Computed values

Calculations on the anatase modification of TiO$_2$ (epitaxial (100) film at +0.5% misfit strain, orthorhombic Imma) with GGA-PBEsol (remark: not checked against measurements) yield an elastic strain energy relative to the stress-free state of 1.6 meV per formula unit and an average biaxial stress (+ tensile, − compressive) of 1.4 GPa.